Calculated properties

Crystal & Space group & System & Method & Remark & Result \\
\hline
Zr4AuN3 & P63/mmc & F substituting for N (site 2 of 2), 1 in 18 & DFT-r2SCAN & - & DOS within ~0.4 eV of E$_{F}$ 0.397 states/eV per atom \\
K$_{2}$HOCl(010) & P2$_{1}$/m, monoclinic & 8.3 Å film & WC & - & ionization potential (IP) 4.61 eV \\
Zr$_{2}$Ta$_{3}$Si$_{4}$(010) & P2$_{1}$/c, monoclinic & 3.4 Å film & DFT-r2SCAN & - & work function Φ 3.95 eV \\
TiNbAu(001) & P4/nmm, tetragonal & 9.2 Å film & DFT-r2SCAN & - & DOS within ~0.2 eV of E$_{F}$ 1.158 states/eV per atom \\
Ba$_{2}$Zn(110) & I4/mmm, tetragonal & 14.3 Å film & DFT-r2SCAN & - & DOS within ~0.2 eV of E$_{F}$ 1.046 states/eV per atom \\
Hf$_{2}$SnSe$_{5}$Te & Cm, monoclinic & neutral missing Se atom (V$_{\mathrm{Se}}$) (site 4 of 5), 27-atom cell, from the pure elements & r²SCAN+rVV10 & doubtful: it includes the strain energy of another functional's geometry & ΔE$_{f}$ 1.85 eV \\
MoSi3C4 & Pmm2 & - & DFT-HSE06 & - & DOS within ~0.4 eV of E$_{F}$ 0.174 states/eV per atom; Hill-averaged shear modulus G$_{H}$ 127.9 GPa; Young's modulus (Voigt–Reuss–Hill average) 323.4 GPa; Poisson's ratio (Voigt–Reuss–Hill average) 0.264 \\
CrVO4-type InPO$_{4}$ & - & Ge substituting for In (Ge$_{\mathrm{In}}$), 1 in 6 & WC & doubtful: it includes the strain energy of another functional's geometry & energy of substitution 2.13 eV \\
V$_{3}$Ga$_{2}$C & P4$_{1}$32, cubic & Al substituting for Ga (Al$_{\mathrm{Ga}}$), 1 in 8 & DFT-HSE06 & doubtful: it includes the strain energy of another functional's geometry & energy of substitution -0.15 eV \\
Ag2CuAl4 & Imm2 & (010) surface, 5.8 Å film & DFT-PBEsol & doubtful: the cell's symmetry or starting geometry may have kept it from a lower structure & DOS within ~0.2 eV of E$_{F}$ 0.440 states/eV per atom \\
PtAu$_{2}$Zn & P4mm, tetragonal & - & BEEF-vdW & - & DOS within ~0.4 eV of E$_{F}$ 0.310 states/eV per atom \\
Ba$_{2}$Ag$_{4}$Sn$_{3}$Bi & P$\bar{4}$m2, tetragonal & In substituting for Sn (In$_{\mathrm{Sn}}$) (4-fold site), 1 in 12 & mBEEF & - & DOS within ~0.4 eV of E$_{F}$ 0.434 states/eV per atom \\